DFT results

CH on the mixed nickel/silicon-terminated NiSi (111) surface was studied in rev-vdW-DF2, where its shortest bond from adsorbate C to surface Si equals 1.97 Å, its shortest bond from adsorbate C to surface Ni equals 2.30 Å and its C-H bond length within the adsorbate equals 1.10 Å.

CH2N adsorbed on C49 TiSi2(021) with Si termination (a < c < b setting) was studied in rev-vdW-DF2, where its shortest bond from adsorbate C to surface Si equals 2.36 Å, its shortest bond from adsorbate C to surface Ti equals 2.37 Å, its shortest bond from adsorbate N to surface Si equals 1.79 Å, its shortest bond from adsorbate N to surface Ti equals 2.16 Å, its C-H bond length within the adsorbate equals 1.10 Å and its C-N bond length within the adsorbate equals 1.41 Å.

CpH adsorbed on Si-terminated hexagonal MoSi2(10-11) was studied in rev-vdW-DF2, where its shortest bond from adsorbate C to surface Si equals 1.92 Å and its longest C-C bond length within the adsorbate equals 1.56 Å.

cyclo[C(CH2)CCHCHCH]* on Si-terminated PtSi(011) (lattice axes b < a < c) was studied in rev-vdW-DF2, where its shortest bond from adsorbate C to surface Si equals 1.84 Å, its shortest bond from adsorbate C to surface Pt equals 2.51 Å and its longest C-C bond length within the adsorbate equals 1.49 Å.

CH3C(CH3)NCCH3 adsorbed on Si-terminated CoSi2(111) was studied in rev-vdW-DF2, where its shortest bond from adsorbate C to surface Si equals 1.93 Å, its shortest bond from adsorbate C to surface Co equals 2.04 Å, its shortest bond from adsorbate N to surface Si equals 1.92 Å, its longest C-C bond length within the adsorbate equals 1.52 Å and its longest C-N bond length within the adsorbate equals 1.46 Å.

adsorbed CCN on Si-terminated NiSi2(111) was studied in rev-vdW-DF2, where its shortest bond from adsorbate C to surface Si equals 1.99 Å, its shortest bond from adsorbate C to surface Ni equals 2.11 Å, its shortest bond from adsorbate N to surface Si equals 1.84 Å, its C-C bond length within the adsorbate equals 1.35 Å and its C-N bond length within the adsorbate equals 1.23 Å.

star-C4 adsorbed on Si-terminated TaSi2(10-12) (star-C4: three bare carbon atoms around a fourth) was studied in rev-vdW-DF2, where its shortest bond from adsorbate C to surface Si equals 1.80 Å, its shortest bond from adsorbate C to surface Ta equals 2.20 Å and its longest C-C bond length within the adsorbate equals 1.50 Å.

Within rev-vdW-DF2, CH2C(CH)C(CH2)CH2 on the Ru/Si-terminated CsCl-type RuSi(110) surface is found to have a shortest bond from adsorbate C to surface Si of 1.86 Å, a shortest bond from adsorbate C to surface Ru of 2.22 Å and a longest C-C bond length within the adsorbate of 1.48 Å.

Within rev-vdW-DF2, CH3CHCHC on the mixed cobalt/silicon-terminated CoSi (100) surface is found to have a shortest bond from adsorbate C to surface Si of 1.84 Å, a shortest bond from adsorbate C to surface Co of 2.15 Å, a longest C-C bond length within the adsorbate of 1.51 Å and a longest C-H bond length within the adsorbate of 1.10 Å.